Computed values

elementary step CH$_2$OH* → CHOH* + H* on O-covered Ru(0001) with 3.9 preadsorbed O atoms per nm², in-plane cell area 1.02 nm² by optB88-vdW//rev-vdW-DF2 (remark: not checked against measurements) → reaction energy (each species adsorbed separately) -0.10 eV
elementary step CH$_3$Cl* + * → CH$_3$* + Cl* on Mo(321) by rev-vdW-DF2 (remark: not checked against measurements) → reaction energy (each species adsorbed separately) -2.74 eV